Pm2NpN4 in Pbam by DFT (r2SCAN) -> electron mass (along c) 0.87 m_e, electron mass (along a) 0.91 m_e, electron mass (along b) 7.8 m_e
ZnIn₂SnP₄ in I4̄2m by DFT (r2SCAN) -> electron mass (in the ab plane) 0.096 m_e, electron mass (along c) 0.11 m_e
YAlO₂S in P4mm by DFT (r2SCAN) -> electron mass (in the ab plane) 0.69 m_e, electron mass (along c) 0.34 m_e
Li4TcH6 in C2/c by DFT (r2SCAN) -> electron mass (at 20° from the normal to the ab plane) 1.7 m_e, electron mass (along b) 4.3 m_e, electron mass (at 14° from [10−1]) 5.3 m_e
CdAl₂I₈ in C2/m by r2SCAN+rVV10 -> electron mass (at 13° from the normal to the bc plane) 0.53 m_e, electron mass (along b) 0.91 m_e, electron mass (at 13° from c) 3.3 m_e
C₁₀H₁₃Cl₃N₄Ni in Cc by r2SCAN+rVV10 -> electron mass (along b) 20 m_e, electron mass (along a) 22 m_e
Ca₂Al₂SnSi₆O₁₈(OH)₂·2H₂O in P2₁/c by DFT (r2SCAN) -> electron mass (at 14° from the normal to the bc plane) 0.53 m_e, electron mass (along b) 0.54 m_e, electron mass (at 14° from c) 0.60 m_e
RbNaAu2Se2 in Amm2 by r2SCAN+rVV10 -> electron mass (along a) 0.22 m_e, electron mass (along b) 0.62 m_e, electron mass (along c) 0.75 m_e